Simulation summary

| compound | symmetry | system | functional | result |
|---|---|---|---|---|
| C | Fd-3m | Au on C's site, charge +2, spin 1/2, about C3v symmetry, nucleus: C with 4 C at 1.50 to 1.56 Å and 1 Au at 2.54 Å, 1.5 Å from the atom with the most spin, mean of 3 alike | DD-PBE0 on HSE06 geometries | A_iso(¹³C) -17.2 MHz; ¹³C anisotropic hyperfine parameter b (A∥ = a + 2b) 1.68 MHz; site spin magnetisation (Voronoi-cell integration) 0.004 electrons |
| 3C-SiC | F-43m | Mo on Si's site, 3C polytype, charge +1, spin 1/2, about D2d symmetry, nucleus: C with 4 Si at 1.87 to 1.89 Å, 4.77 Å from the atom with the most spin, mean of 8 alike | HSE06 | A_iso(¹³C) 2.70 MHz; ¹³C anisotropic hyperfine parameter b (A∥ = a + 2b) 0.38 MHz; site spin magnetisation (Voronoi-cell integration) 0.003 electrons; Np↑ − Np↓ in the atom's PAW sphere 0.001 electrons |